According to DFT-r2SCAN, Ge on the Si site (Ge<sub>Si</sub>) in alpha-Si<sub>2</sub>Sr (substituted fraction x = 1/16) has a ΔE<sub>sub</sub> of -0.12 eV.